Calculated properties

bare Cu(110) surface, ordered monolayer of the phosphonic acid C12H27O3P (R-PO(OH)2 → RPO3H* + ½ H2, R = dodecyl), 3.72 molecules per nm², 1 per cell by r2SCAN+rVV10 on rev-vdW-DF2 geometries (remark: this kind of calculation missed its lab check; such changes were mostly too negative; a thicker slab binds a little more weakly) → change in work function on coating -0.65 eV